Simulation summary

hexagonal Ti2SiN (#194) by anisotropic Eliashberg theory in r2SCAN => r2SCAN superconducting critical temperature from the anisotropic Eliashberg equations with any spin–orbit coupling (SOC) correction applied 0.0 K
Zr2Ti3Si4 (P21/c) by anisotropic Eliashberg theory in r2SCAN => r2SCAN superconducting critical temperature from the anisotropic Eliashberg equations with any spin–orbit coupling (SOC) correction applied 0.0 K
NbPd7 (I4/mmm) by anisotropic Eliashberg theory in r2SCAN => r2SCAN superconducting critical temperature from the anisotropic Eliashberg equations with any spin–orbit coupling (SOC) correction applied 0.0 K
ZrTiN2 (P4/mmm) by anisotropic Eliashberg theory in r2SCAN => r2SCAN superconducting critical temperature from the anisotropic Eliashberg equations with any spin–orbit coupling (SOC) correction applied 17.9 K
orthorhombic Nb2NiSi2 (#71) by anisotropic Eliashberg theory in r2SCAN => r2SCAN superconducting critical temperature from the anisotropic Eliashberg equations with any spin–orbit coupling (SOC) correction applied 0.0 K
orthorhombic Ca2Pd3 (#71) by anisotropic Eliashberg theory in r2SCAN => r2SCAN superconducting critical temperature from the anisotropic Eliashberg equations with any spin–orbit coupling (SOC) correction applied 0.0 K
rhombohedral ScTi4N5 (#166), spin-orbit: if heavy by anisotropic Eliashberg theory in r2SCAN => r2SCAN superconducting critical temperature from the anisotropic Eliashberg equations with any spin–orbit coupling (SOC) correction applied 8.6 K
orthorhombic TiMoB (#63) by anisotropic Eliashberg theory in r2SCAN => r2SCAN superconducting critical temperature from the anisotropic Eliashberg equations with any spin–orbit coupling (SOC) correction applied 0.0 K
YNiC2 (Amm2) by anisotropic Eliashberg theory in r2SCAN => r2SCAN superconducting critical temperature from the anisotropic Eliashberg equations with any spin–orbit coupling (SOC) correction applied 2.1 K
tetragonal NbCuSi (#129) by anisotropic Eliashberg theory in r2SCAN => r2SCAN superconducting critical temperature from the anisotropic Eliashberg equations with any spin–orbit coupling (SOC) correction applied 0.0 K
cubic TbPdCu4 (#216) by anisotropic Eliashberg theory in r2SCAN => r2SCAN superconducting critical temperature from the anisotropic Eliashberg equations with any spin–orbit coupling (SOC) correction applied 0.2 K
TiNbC2 (R-3m) by anisotropic Eliashberg theory in r2SCAN => r2SCAN superconducting critical temperature from the anisotropic Eliashberg equations with any spin–orbit coupling (SOC) correction applied 5.4 K
tetragonal Y4CdIn3 (#123) by anisotropic Eliashberg theory in r2SCAN => r2SCAN superconducting critical temperature from the anisotropic Eliashberg equations with any spin–orbit coupling (SOC) correction applied 0.0 K
MoRu7 (P-6m2) by anisotropic Eliashberg theory in r2SCAN => r2SCAN superconducting critical temperature from the anisotropic Eliashberg equations with any spin–orbit coupling (SOC) correction applied 3.1 K
tetragonal Y4ZrRh5 (#123) by anisotropic Eliashberg theory in r2SCAN => r2SCAN superconducting critical temperature from the anisotropic Eliashberg equations with any spin–orbit coupling (SOC) correction applied 0.0 K
ZrNbC2 (R-3m), spin-orbit: if heavy by anisotropic Eliashberg theory in r2SCAN => r2SCAN superconducting critical temperature from the anisotropic Eliashberg equations with any spin–orbit coupling (SOC) correction applied 6.9 K
Nb2GeC MAX phase by anisotropic Eliashberg theory in r2SCAN => r2SCAN superconducting critical temperature from the anisotropic Eliashberg equations with any spin–orbit coupling (SOC) correction applied 0.5 K
AlB2-type YB2 (P6/mmm) by anisotropic Eliashberg theory in r2SCAN => r2SCAN superconducting critical temperature from the anisotropic Eliashberg equations with any spin–orbit coupling (SOC) correction applied 1.1 K
tetragonal CoIn3 (#136) by anisotropic Eliashberg theory in r2SCAN => r2SCAN superconducting critical temperature from the anisotropic Eliashberg equations with any spin–orbit coupling (SOC) correction applied 0.0 K
orthorhombic Ca3Pd4Ge4 (#71), spin-orbit: if heavy by anisotropic Eliashberg theory in r2SCAN => r2SCAN superconducting critical temperature from the anisotropic Eliashberg equations with any spin–orbit coupling (SOC) correction applied 0.1 K
tetragonal In4AsSe3 (#139) by anisotropic Eliashberg theory in r2SCAN => r2SCAN superconducting critical temperature from the anisotropic Eliashberg equations with any spin–orbit coupling (SOC) correction applied 3.6 K
Zr2ZnIn3 (I-4m2), spin-orbit: if heavy by anisotropic Eliashberg theory in r2SCAN => r2SCAN superconducting critical temperature from the anisotropic Eliashberg equations with any spin–orbit coupling (SOC) correction applied 0.0 K
BaRh2Zn3 (Cmcm) by anisotropic Eliashberg theory in r2SCAN => r2SCAN superconducting critical temperature from the anisotropic Eliashberg equations with any spin–orbit coupling (SOC) correction applied 0.3 K
hcp Mg (P63/mmc), spin-orbit: if heavy by anisotropic Eliashberg theory in r2SCAN => r2SCAN superconducting critical temperature from the anisotropic Eliashberg equations with any spin–orbit coupling (SOC) correction applied 0.0 K
A15 Nb3Si (Pm-3n) by anisotropic Eliashberg theory in r2SCAN => r2SCAN superconducting critical temperature from the anisotropic Eliashberg equations with any spin–orbit coupling (SOC) correction applied 25.7 K
orthorhombic Y2Cu2Si3 (#63), spin-orbit: if heavy by anisotropic Eliashberg theory in r2SCAN => r2SCAN superconducting critical temperature from the anisotropic Eliashberg equations with any spin–orbit coupling (SOC) correction applied 0.0 K
trigonal ZnAl2 (#164) by anisotropic Eliashberg theory in r2SCAN => r2SCAN superconducting critical temperature from the anisotropic Eliashberg equations with any spin–orbit coupling (SOC) correction applied 1.0 K
tetragonal CoGa3 (#136) by anisotropic Eliashberg theory in r2SCAN => r2SCAN superconducting critical temperature from the anisotropic Eliashberg equations with any spin–orbit coupling (SOC) correction applied 0.6 K
rock-salt ScS by anisotropic Eliashberg theory in r2SCAN => r2SCAN superconducting critical temperature from the anisotropic Eliashberg equations with any spin–orbit coupling (SOC) correction applied 8.8 K
trigonal Zr6CO2 (#162) by anisotropic Eliashberg theory in r2SCAN => r2SCAN superconducting critical temperature from the anisotropic Eliashberg equations with any spin–orbit coupling (SOC) correction applied 13.5 K
La3Al2 (Imm2), spin-orbit: if heavy by anisotropic Eliashberg theory in r2SCAN => r2SCAN superconducting critical temperature from the anisotropic Eliashberg equations with any spin–orbit coupling (SOC) correction applied 1.2 K
Pd4Ga3Ge (R3) by anisotropic Eliashberg theory in r2SCAN => r2SCAN superconducting critical temperature from the anisotropic Eliashberg equations with any spin–orbit coupling (SOC) correction applied 0.0 K